Calculated properties

Within transition-state theory on HSE06-D3(BJ)//r2SCAN+rVV10, the etch step (*O)2SiF2 + HCl(g) → (*O)SiClF2 + *OH (HCl breaking the Si-O back bond; once the site has reacted with 1 HF) on α-quartz SiO₂(10-10) surface with 7.6 vicinal Si-OH groups per nm² (1.31 nm² cell) (remark: r2SCAN+rVV10 missed its lab check on barriers) is found to have a log10 of the rate of crossing the barrier in s⁻¹ (from the gas at 1 Torr, per free site, 25 °C) of -18.8, a log10 of the rate of crossing the barrier in s⁻¹ (from the gas at 1 Torr, per free site, 250 °C) of -9.9, a log10 of the rate of crossing the barrier in s⁻¹ (from the gas at 1 Torr, per free site, 600 °C) of -5.1, a log10 of the rate constant of crossing the barrier in s⁻¹ (from the adsorbed state, 25 °C) of -14.7, a log10 of the rate constant of crossing the barrier in s⁻¹ (from the adsorbed state, 250 °C) of -3.4 and a log10 of the rate constant of crossing the barrier in s⁻¹ (from the adsorbed state, 600 °C) of 2.6.
The etch step (*GeH)(*Si)2Si(OH) + HCl(g) → (*GeH)(*Si)SiCl(OH) + *SiH (HCl breaking the Si-Si back bond) on Si₀.₅Ge₀.₅(100) with Si–Ge dimers carrying OH on Si and H on Ge, on alternate sides of the row (at a site where one Si atom starts bonded to O at 1.66, Si at 2.35, Si at 2.37, Ge at 2.47 Å, 1.22 nm² cell) was studied in transition-state theory on ωB97M-V//r2SCAN+rVV10 with a CCSD(T) cluster correction (remark: r2SCAN+rVV10 missed its lab check on barriers; a lower path may exist; one random arrangement of the alloy), where its log10 of the rate of crossing the barrier in s⁻¹ (from the gas at 1 Torr, per free site, 25 °C) equals -19.0, its log10 of the rate of crossing the barrier in s⁻¹ (from the gas at 1 Torr, per free site, 250 °C) equals -9.7, its log10 of the rate of crossing the barrier in s⁻¹ (from the gas at 1 Torr, per free site, 600 °C) equals -4.6, its log10 of the rate constant of crossing the barrier in s⁻¹ (from the adsorbed state, 25 °C) equals -15.5, its log10 of the rate constant of crossing the barrier in s⁻¹ (from the adsorbed state, 250 °C) equals -3.5 and its log10 of the rate constant of crossing the barrier in s⁻¹ (from the adsorbed state, 600 °C) equals 2.9.